First-principles data

HISS run on germanium vacancy close to the interface between SiO₂ and Si₀.₅Ge₀.₅(001) strained to the Si lattice constant, at a depth of 9.0 Å in the Si₀.₅Ge₀.₅ from interface 2, with 2 Ge + 2 Si as nearest neighbors (remark: one site in one model; one charge is only metastable; a nearby site is lower; a lower state of another sort isn't counted; the defect moves or rebonds away from this site; not converged with the cell's size; the same calculation in HSE06 missed its lab check) finished: Et − Ev (-2/-3), Si₀.₅Ge₀.₅ = 1.33 eV
DFT-HSE06 run on Si vacancy near the interface of coherently strained Si₀.₅Ge₀.₅ on a Si(001) substrate, 7.5 Å into Si from interface 1, 4-fold Si-coordinated site (remark: one site in one model; this method missed its lab check) finished: Et − Ev (0/-1), Si₀.₅Ge₀.₅ = 0.23 eV, trap depth below the Si₀.₅Ge₀.₅ conduction band edge, 0/-1 transition = 0.51 eV, 0/-1 trap level above the silicon valence band edge = 0.74 eV, Ec − E(0/-1), Si = 0.38 eV, Et − Ev (-1/-2), Si₀.₅Ge₀.₅ = 0.36 eV, trap depth below the Si₀.₅Ge₀.₅ conduction band edge, -1/-2 transition = 0.37 eV
TASK run on near-interface oxygen interstitial in HfO₂/SiO₂/strained Si₀.₅Ge₀.₅(001) (lattice-matched in plane to Si), 0.8 Å into amorphous SiO₂ from interface 1, the upper Si₀.₅Ge₀.₅(001) face against SiO₂, bonded to 2 Si at charge 0 and to 2 Si at charge -2 (remark: one site in one model; one charge is only metastable; includes a wider rearrangement of the stack; its rebonding leaves an atom further out short of a bond; not converged with the cell's size; its depth differs with its charge; the same calculation in HSE06 missed its lab check) finished: Et − Ev (-1/-2), Si₀.₅Ge₀.₅ = -0.04 eV